amorphous InGaZnO$_{4}$ with 3.4 HCl nm⁻² adsorbed on the clean surface, A = 1.16 nm² per surface cell
functional: HSE06//r2SCAN+rVV10
remark: a rebuilt layer, which a real surface needn't reach; one patch of a glass that a learned potential made
valence band maximum of the slab's upper half relative to vacuum: -7.92 eV
conduction band minimum of the slab's upper half relative to vacuum: -4.65 eV

initially bare GaN(10-10), after replacing 2.0 N per nm² by 3 Br each, 0.99 nm² cell
functional: HSE06//r2SCAN+rVV10
valence band maximum of the slab's upper half relative to vacuum: -7.38 eV
conduction band minimum of the slab's upper half relative to vacuum: -3.79 eV

initially bare GaAs(110), after adsorbing 1.5 H per nm², 1.35 nm² cell
functional: HSE06//r2SCAN+rVV10
remark: r2SCAN+rVV10 missed its lab check on level shifts
valence band maximum of the slab's upper half relative to vacuum: -5.30 eV
conduction band minimum of the slab's upper half relative to vacuum: -3.83 eV